Computed values

2H-aluminium nitride, Mo_{Al} center, q = -1, 4 unpaired spins; r²SCAN; displacement of Mo from the lattice site 0.14 Å